First-principles data

RPBE//rev-vdW-DF2 gives the reaction CH2C(C)CH* → CH2CC* + CH* on Al-terminated RuAl(100) precovered with 1.9 tmm per nm² (1.07 nm² cell, tmm: trimethylenemethane) (remark: not checked against measurements) a ΔE$_{rxn}$ (species adsorbed separately) of 0.28 eV.